Formula; Symmetry; Case; Theory; Remark; Result
erbium tin oxide (Er2Sn2O7); Fd-3m; -; derived from a search for surface states (r2SCAN); "may differ on a face or cut of like energy; a learned potential puts a cut that couldn't be used 0.37 J/m² lower; 4f levels left out"; semilocal E_g(surface)/E_g(bulk) 21 %
Ba2CuO2Cl; R-3m; (0001) surface; r2SCAN meta-GGA; -; γ_surf 0.48 J m⁻²